Relaxed structures from a DFT study of a free-standing 0.36 nm thick (101) film of Ru2Al3 (I4/mmm); 6 atomic layers, both faces Al-terminated and cut 0.58 Å above the next Al layer

They can include metastable forms, forms that only their symmetry keeps from distorting, and reference structures, such as a clean host or a free molecule. Many lattices were held, and may come from another functional.

A film (4 Al and 2 Ru atoms), relaxed in PBEsol:
6
Lattice="3.076 0 0 1.538 7.303 0 0 0 18" pbc="T T F"
Al 3.076 0.079 7.761
Al 3.076 3.704 8.002
Ru 1.538 1.87 8.735
Ru 3.076 6.081 9.265
Al 1.538 4.247 9.998
Al 3.076 0.569 10.239

A film (4 Al and 2 Ru atoms), relaxed in r2SCAN:
6
Lattice="3.076 0 0 1.538 7.303 0 0 0 18" pbc="T T F"
Al 3.076 0.078 7.766
Al 3.076 3.701 8.014
Ru 1.538 1.869 8.73
Ru 3.076 6.081 9.27
Al 1.538 4.249 9.986
Al 3.076 0.57 10.234
